Calculated properties

compound & symmetry & case & theory & remark & result \\
\hline
the aqueous oxidation of the Ge-Ge bond of Ge(OH)F2-GeH3 (a cluster model of germanium) by peracetic acid & - & 3 further explicit waters, etchant at 1 mol/L, a second alternative to the lowest path found, multistep oxidation & r2SCAN-D4/SMD//B3LYP-D4 & this method missed its lab check; rough, as a constrained structure stands in for a saddle; ωB97M-V's barriers for Ge and SiGe are far above those from measured etch rates & Gibbs energy barrier at 25 °C (largest rise from the reactants or any minimum reached first) 63.7 kJ/mol \\
O-site Cl dopant in a-InGaZnO4 & - & EF = EC, μ = ½E(Cl2) and ½E(O2), site with original d(O–Ga) = 1.86 Å, d(O–Zn) = 1.97 Å, d(O–In) = 2.21 Å & DD-PBE0 & a learned potential made the glass; not checked against measurements; one site in one model; includes a lasting rearrangement of the glass & formation energy (charge +1) 2.33 eV \\
polar o-phase of ZrO2 (Pca2₁) & - & (011)-oriented film under +1% epitaxial (biaxial) strain, coherent switching by the shift-across (SA) path through Pbcm & r²SCAN & the same calculation in r2SCAN+rVV10 missed its lab check; real films switch at far lower fields & intrinsic coercive field from the path's steepest slope (forward) 14.4 MV/cm; intrinsic coercive field from the path's steepest slope (backward) 14.4 MV/cm \\
Σ3 (11-1)/(-1-15)[1-10] asymmetric tilt grain boundary in fcc Cu & - & boundary-normal tension at 0 K under lateral constraint, 39-site bicrystal cell (narrowest 2.5 Å across), GB-to-GB distance 14 Å & RPBE & not checked against measurements & change in the ideal tensile strength from the weaker perfect grain's (that being pulled the same way in its smallest cell) -29.2 % \\
elementary step Si2H6* → SiH3SiH2* + H* on CoSi(100) (Co/Si termination, CO precoverage 3.4 nm⁻²) & - & supercell area of 1.17 nm² & optB88-vdW//rev-vdW-DF2 & not checked against measurements; it may split as it lands & reaction energy (each species adsorbed separately) -0.40 eV \\
H_i near the interfaces of the HfO2/SiO2/Si(110) stack & - & depth 6.5 Å in Si at interface 1 (top (110) Si face against SiO2), bonded to 2 Si in charge state +1 and to 1 Si in charge state -1 & HSE & one site in one model; this method missed its lab check & effective correlation energy U (charge 0) -0.40 eV \\
glassy SnO2 & - & one Kr atom, transition-state structure in one cell's limiting constriction, whose centre lies 1.55 Å from the nearest atom of the undistorted network, shortest contact 2.51 Å from guest Kr to host O & r2SCAN+rVV10 & a learned potential made the glass; bonds of the glass change; what the saddle joins is unconfirmed; one of the path's saddles is unconfirmed, so the barrier may be too low; a lower path may be missing; the top is approximate, as no saddle converged & harmonic wavenumber of the guest with the glass held still (highest mode) 230 cm-1; harmonic wavenumber of the guest with the glass held still (2nd highest mode) 180 cm-1 \\
Ni(cyclo[C(CHCH3)CHCHCHCH]) on the Al-terminated NiAl(100) surface & - & - & optB88-vdW//rev-vdW-DF2 & the same calculation in rev-vdW-DF2 missed its lab check & formation energy (against Ni(s), CH4(g) and H2(g)) 4.69 eV \\
MgO & Fm-3m & interstitial Cu, charge +2, 1 unpaired electron, no free-carrier scattering, 1e20 defects/cm³ & HSE06 (partly with r2SCAN force constants) + T-matrix and Boltzmann transport & the same calculation in r2SCAN missed its lab check on dopants that give free carriers; the defect's scattering is probably a little low; leaves out scattering by the defect's spin or reorientation; may not be converged in the phonon mesh; rough, as an atom is too loosely held to be harmonic & lattice thermal conductivity at 300 K (free paths limited by boundaries to 20 nm) 13.9 W/(m K); lattice thermal conductivity at 300 K (free paths limited by boundaries to 100 nm) 19.7 W/(m K); lattice thermal conductivity at 300 K (free paths limited by boundaries to 1000 nm) 23.8 W/(m K) \\
wurtzite AlN & - & magnesium–vacancy complex (Mg_Al–Va_N), charge -1, spin 1/2, about Cs symmetry, nucleus: N with 4 Al at 1.88 to 1.90 Å, 1.9 Å from the atom with the most spin & DD-PBE0 on HSE06 geometries & - & isotropic ¹⁴N hyperfine coupling a 25.5 MHz; axial ¹⁴N hyperfine coupling b (A∥ = a + 2b) 2.34 MHz; quadrupole coupling eQVzz/h of ¹⁴N -0.07 MHz; net spin on the atom (in its Voronoi cell) 0.053 electrons \\
clean W(110) & - & gain peak (mostly the C-O stretch of CO bonded to Mo; the lower in wavenumber of 2 such) in the infrared difference spectrum (after less before, reacting groups only, field normal to the surface, 20 cm-1 line width) of the step Mo(CO)6 → Mo(CO)5* + CO*, 1.1 nm² surface cell & r2SCAN+rVV10 & such values missed their lab check in r2SCAN+rVV10; the product may have lower forms & harmonic wavenumber 2016 cm-1 \\
HfZrO4 & Pc & F on O's site next to Ti on Hf's site, polar orthorhombic phase, Hf and Zr in alternate (001) planes, charge +2, spin 1/2, on the O site with 1 Hf and 2 Zr at a mean 2.11 Å, about C1 symmetry, nucleus: Ti with 6 O at 1.88 to 2.11 Å and 1 F at 2.44 Å, part of the defect, 2.1 Å from the atom with the most spin & HSE & not checked against measurements & quadrupole coupling eQVzz/h of ⁴⁷Ti 46.5 MHz; field-gradient asymmetry η 0.13 \\
theta-Al2O3 & - & diffusion of aluminum-site zinc via aluminum vacancies, path: the lowest for long-range travel along one line, charge -4 & HSE & the pair may not be bound; a rival form or path lies close; not checked against measurements & migration volume (positive if pressure raises the barrier) 12.2 Å³; slope of the migration barrier with tensile biaxial strain in the (001) plane -296 meV/%; slope of the migration barrier with tensile strain under uniaxial stress along [100] 39 meV/% \\
reaction Al(Me-amd)(CH3)* → Al(Me-amd)* + CH3* on Al/Cu-terminated θ-CuAl2(101) & - & Me-amd: N,N'-dimethylacetamidinate & RPBE//rev-vdW-DF2 & this method puts whole depositions too far uphill & reaction energy (each species adsorbed separately) 0.14 eV \\
HfF4(100) & - & ligand transfer F* + SiCl4 → Cl* + SiFCl3, which hands Cl to a top Hf atom (originally bonded to 6 F; already with 2 Cl in place of as many F), 1.52 nm² cell & rev-vdW-DF2//r2SCAN+rVV10 & r2SCAN+rVV10 missed its lab check on barriers & activation barrier (from the adsorbed state) 1.43 eV; transition-state energy (relative to the separated reactants) 1.14 eV; overall barrier (largest rise from any state to a later one, desorption included) 1.43 eV \\
ZrSSe/ZrS2 heterobilayer (top/bottom) in AbC/CaB stacking, upper layer S-Zr-Se bottom to top & - & stacking listed bottom to top, anions in uppercase, layers strained to a common in-plane lattice constant & optB86b-vdW & not checked against measurements & electrostatic potential step (vacuum above minus below) -13.7 mV \\
glassy La2Si2O7 & - & reaction La-O + H2 → La-H + H-O of one molecule with one La-O bond, one site selected for a low-lying transition state and product, d(La–O) = 2.36 Å, ∠La–O–La = 109° and 110° involving this bond, attacked La with 7 O neighbors, leaving O with 3 La & rev-vdW-DF2 on r2SCAN+rVV10 geometries & barely checked against measurements; a learned potential made the glass; probably about 0.2 eV too low, to judge by coupled cluster on molecules; the search is unsure in glasses with a metal; includes the molecule's move from another atom, where it may react more easily; the attacked bond doesn't fully break & activation barrier (from the molecule's lowest state beside the bond) 0.34 eV \\
Si2 Ta1 & P6_222, #180 & palladium diffusion by exchange with a vacancy, at a Si lattice site with a paired Si vacancy, rich limits bounded by the pure elements or by spontaneously forming vacancies, no competing compounds included & r²SCAN & this method missed its lab check; diffusion in real samples may be far faster & activation energy of diffusion with equilibrium vacancies (Ta-rich) 2.11 eV; activation energy of diffusion with equilibrium vacancies (Si-rich) 2.80 eV \\
Ge(001)-(2×1):Cl surface, apart from the reacting sites & - & reaction SiCl4(g) → SiCl3* + Cl* (dissociative adsorption) at the two atoms of one dimer (bare Ge and bare Ge), 2.56 nm² supercell & r2SCAN+rVV10 & not checked against measurements & adsorption energy before reaction (negative if bound) -0.62 eV; reaction energy (from the separated reactants to the product) -1.33 eV \\
freestanding (101)-oriented tetragonal HfO2 (P42/nmc) thin film with a thickness of 6 cation layers & - & indexed on a 3.6 × 3.6 × 5.2 Å cell, with 2 H2O taken up on each face, doped with 2 N for O and 1 O vacancy per 45 Å² cell, dopants in the second cation layer at the face with the lower vacuum level before doping & LDA on r2SCAN+rVV10 geometries & not checked against measurements; includes the doped film's leaving its phase & solution energy (taking up NH3 and giving off H2O) 2.531 eV per N \\
amorphous In-Ga-Zn oxide (In:Ga:Zn = 10:1:1) & - & O atom (bonded to 4 In; 3.23 Å from the defect) at an O vacancy (charge +2; the missing O was bonded to 3 In and 1 Ga; nearest metals Ga at 2.0 Å, In at 2.3 Å, In at 2.4 Å, In at 2.9 Å and In at 3.5 Å) & HSE06 on r2SCAN geometries & such values missed their lab check; a learned potential made the glass; includes a lasting rearrangement of the glass & quadrupole coupling C_Q of ¹⁷O 2.63 MHz \\
V_O–N complex near the m-HfO2(001)/a-SiO2 interface & - & within monoclinic HfO2, 2.5 Å away from interface no. 1 & TASK & one site in one model; one charge is only metastable; includes a wider rearrangement of the stack; the same calculation in HSE06 missed its lab check & transition level above valence band of monoclinic HfO2 (+5/+4) -0.24 eV \\
the reaction Ru(Me-amd)2(CO)2* → Ru(Me-amd)(CO)2* + Me-amd* on Ru(10-15) precovered with 1.8 Me-amd per nm² & - & 1.69 nm² cell, Me-amd: N,N'-dimethylacetamidinate & harmonic transition-state theory on optB88-vdW//rev-vdW-DF2 & the same calculation in rev-vdW-DF2 missed its lab check on clean surfaces' barriers; the barrier may be far too high, as the path may not begin at the reactant's lowest pose; may be too fast, as any rise to the separated fragments isn't counted & log10 of the forward rate constant in s⁻¹ (200 °C) 10.1; log10 of the forward rate constant in s⁻¹ (300 °C) 10.8; log10 of the forward rate constant in s⁻¹ (400 °C) 11.3; log10 of the reaction probability per collision from the gas (300 °C, if the layer doesn't block it) 0.0 \\
In2O3:Bi (Ia-3, [Bi] = 9.5×10²⁰ cm⁻³, 3.12% of In sites) & - & charge-neutral periodic doping, site bonded to 6 oxygen atoms, cell fixed to the undoped r2SCAN lattice, dopant site symmetry -3, no spin-orbit interaction & LAK on r2SCAN geometries & not checked against measurements; another form is close in energy, and other methods may prefer it & band velocity relative to the undoped band's (corrected for the array's band folding, conduction band, at the level that one electron per dopant would reach) 0.95; spectral weight kept by the unfolded band (conduction band, at the level that one electron per dopant would reach) 83 %; share of the band on Bi (conduction band, at the level that one electron per dopant would reach) 2.1 %; share of the band on the replaced atom before doping (conduction band, at the level that one electron per dopant would reach) 1.8 % \\